Calculated properties

r2SCAN+rVV10 run on Li2Ba3Cd2S6 (R-3m) finished: volumetric mass density = 4.14 g/cc, signed distance to the hull of all other phases (positive above) = 84 meV/atom, cohesive energy (E_coh) = 4.05 eV atom⁻¹
DFT-PBE run on ramsdellite titanium dioxide (No. 62) finished: volumetric mass density = 3.76 g/cc, signed distance to the hull of all other phases (positive above) = 59 meV/atom, cohesive energy (E_coh) = 6.84 eV atom⁻¹; vs measured: density = 3.87 g/cm³ (TiO2-R (ramsdellite)); TiO2 (rutile, P42/mnm): cohesive energy = 6.6 eV per atom
DFT-r2SCAN run on ordered Cs0.75K0.25Br (No. 217) finished: volumetric mass density = 4.04 g/cc, signed distance to the hull of all other phases (positive above) = 33 meV/atom, cohesive energy (E_coh) = 3.01 eV atom⁻¹
r2SCAN+D4 run on LiNb3Te6 (No. 164) finished: volumetric mass density = 6.88 g/cc, signed distance to the hull of all other phases (positive above) = 14 meV/atom, DOS(E_F) = 0.49 per eV per atom